| Formula | System | Theory | Remark | E_seg at the most favorable segregation site, relative to a substitutional site in bulk Mo (negative if bound) [eV] |
|---|---|---|---|---|
| palladium solute at the Σ9 (114)[1-10] coincidence-site-lattice symmetric tilt boundary in bcc molybdenum | 0.84 nm² per solute atom | RPBE | the same calculation in r2SCAN missed its lab check | -0.95 |